Mg$_8$S$_7$Se (P3m1, trigonal), +1% uniaxial deformation along [1$\bar{1}$00], cell otherwise fixed by GGA-PBE → mean nearest-neighbour distance 2.477 angstrom, shortest bond length from Mg to its first coordination sphere 2.466 angstrom, maximum first-shell bond length around magnesium 2.602 angstrom